Calculations on Ta3WAl12 (space group Immm) with vdW-DF3-opt1 (remark: doubtful: it includes the strain energy of another functional's geometry) yield an energy of mixing from TaAl3 and WAl3 in the I4/mmm structure of -3.504 meV/atom.
With HSE06, we obtain for TaWAl6 (space group Cmmm) (remark: doubtful: it includes the strain energy of another functional's geometry) an energy of mixing from TaAl3 and WAl3 in the I4/mmm structure of -7.397 meV/atom.